Calculated properties

One impact of a neutral 25 eV Ar atom on initially bare Si(100), with buckled dimers (p(2×2)), after adding 10.2 Cl per nm² (incident along the normal, aimed at a point 0.1 Å from the middle of the widest gap between the top atoms, on a line that passes 0.29 Å from Cl 1.1 Å below the top and 0.60 Å from Si 3.0 Å below the top, slab at 0 K, depths below the host's highest atom, negative above it) was studied in r²SCAN molecular dynamics (remark: one trajectory, not a mean), where its shortest projectile–atom distance in the 1.2 fs snapshot equals 3.66 Å, its shortest projectile–atom distance in the 7.1 fs snapshot equals 3.01 Å, its shortest projectile–atom distance in the 13.1 fs snapshot equals 2.37 Å, its shortest projectile–atom distance in the 19.4 fs snapshot equals 1.80 Å, its shortest projectile–atom distance in the 24.2 fs snapshot equals 1.60 Å and its shortest projectile–atom distance in the 34.3 fs snapshot equals 2.19 Å.